formula, space group, system, method, remark, result
Ta9Ni2S6, P-62m, "Se atom occupying a S lattice site (4-fold site), dopant: Se, 16.7%", PBEsol, -, electronic DOS in a window of about ±0.4 eV centered on the Fermi energy 0.486 states/eV per atom
KNa2NiO2, I4/mmm, "neutral K vacancy defect, supercell size: 30 atoms", LDA, -, electronic DOS in a window of about ±0.4 eV centered on the Fermi energy 0.462 states/eV per atom; DOS spin polarization near EF -97.21 %; net spin magnetization integrated over the cell 6 μ_B; largest single-site spin moment (m_max) 0.871 μ_B
W3MoRu12, Pmm2, "neutral Ru-on-W antisite (site 1 of 3), 32-atom cell", optPBE-vdW, -, electronic DOS in a window of about ±0.4 eV centered on the Fermi energy 0.935 states/eV per atom
Ti6Ru5Ir, Immm, "Hf atom occupying a Ti lattice site (next to 2 Ir and 6 Ru), 1-in-12 replacement", r²SCAN, -, electronic DOS in a window of about ±0.4 eV centered on the Fermi energy 0.445 states/eV per atom
Nb7Rh6, R-3m, -, EV93, -, electronic DOS in a window of about ±0.4 eV centered on the Fermi energy 0.911 states/eV per atom
CaNi5Al7, C2, "Ga atom occupying an Al lattice site (next to 6 Al and 4 Ni), 1-in-14 replacement", HISS, -, electronic DOS in a window of about ±0.4 eV centered on the Fermi energy 0.305 states/eV per atom
Ta3WCo8, P3m1, -, HSE06, -, electronic DOS in a window of about ±0.4 eV centered on the Fermi energy 0.693 states/eV per atom
Zn2AlTe4, P-42m, "Ni atom occupying a Zn lattice site, 1-in-8 replacement", HSE06, -, electronic DOS in a window of about ±0.4 eV centered on the Fermi energy 0.388 states/eV per atom
rock salt CdO, -, "As atom occupying an O lattice site, 1-in-16 replacement", SG4, -, electronic DOS in a window of about ±0.4 eV centered on the Fermi energy 0.238 states/eV per atom
La2Au3ZnGa4, P-4m2, "Al atom occupying a Ga lattice site (site 1 of 3), 1-in-16 replacement", r²SCAN+SOC, -, electronic DOS in a window of about ±0.4 eV centered on the Fermi energy 0.416 states/eV per atom
Zr4InSiC2, P-6m2, "neutral Zr-on-In antisite, 32-atom cell", HISS, -, electronic DOS in a window of about ±0.4 eV centered on the Fermi energy 0.336 states/eV per atom
SrIrIn2, Cmcm, "K atom occupying a Sr lattice site, 1-in-8 replacement", HISS, -, electronic DOS in a window of about ±0.4 eV centered on the Fermi energy 0.408 states/eV per atom
Sc2Co3Ga, R-3m, "Er atom occupying a Sc lattice site, 1-in-8 replacement", PBEsol, doubtful, electronic DOS in a window of about ±0.4 eV centered on the Fermi energy 1.329 states/eV per atom; DOS spin polarization near EF -26.30 %; net spin magnetization integrated over the cell 4.961 μ_B
ScCoZn, P31m, "Ir atom occupying a Co lattice site (next to 6 Sc and 3 Zn), 1-in-9 replacement", HSE06, -, electronic DOS in a window of about ±0.4 eV centered on the Fermi energy 0.532 states/eV per atom
Nb2S, C2/m, -, HSE06, -, electronic DOS in a window of about ±0.4 eV centered on the Fermi energy 0.437 states/eV per atom
HfPd3Ga2, P-3m1, "Li atom occupying a Pd lattice site (next to 7 Ga, 1 Hf and 6 Pd), 1-in-18 replacement", HSE06, -, electronic DOS in a window of about ±0.4 eV centered on the Fermi energy 0.346 states/eV per atom
Mg3Sc3Rh2, P-62m, "neutral Mg vacancy defect, supercell size: 24 atoms", r²SCAN+SOC, -, electronic DOS in a window of about ±0.4 eV centered on the Fermi energy 0.666 states/eV per atom
LaCoGa6, P4/mmm, "neutral Ga vacancy defect (next to 2 Co and 3 Ga), supercell size: 32 atoms", HSE06, -, electronic DOS in a window of about ±0.4 eV centered on the Fermi energy 0.324 states/eV per atom
MnRu7Si4, Cm, near configuration, MS-PBEl, -, electronic DOS in a window of about ±0.4 eV centered on the Fermi energy 0.695 states/eV per atom; DOS spin polarization near EF -2.02 %; net spin magnetization integrated over the cell 5.359 μ_B; largest single-site spin moment (m_max) 2.853 μ_B
Sr2MgIn3Al4, P-4m2, -, HSEsol, -, electronic DOS in a window of about ±0.4 eV centered on the Fermi energy 0.220 states/eV per atom
Y3Au2Ag3, P31m, "neutral C interstitial defect, supercell size: 24 atoms", r²SCAN, -, electronic DOS in a window of about ±0.4 eV centered on the Fermi energy 0.524 states/eV per atom
HfTa2NbC4, Pmm2, "Sn atom occupying a Ta lattice site (site 2 of 2), 1-in-8 replacement", r²SCAN, -, electronic DOS in a window of about ±0.4 eV centered on the Fermi energy 0.282 states/eV per atom
Ti3Al, I4/mmm, "neutral B interstitial defect, supercell size: 36 atoms", HSE06, -, electronic DOS in a window of about ±0.4 eV centered on the Fermi energy 0.638 states/eV per atom
TiCoPtAl, I-4m2, -, mBEEF, "doubtful: the average over energy may be far from the value at the Fermi level itself, and can even change the other way", electronic DOS in a window of about ±0.4 eV centered on the Fermi energy 0.462 states/eV per atom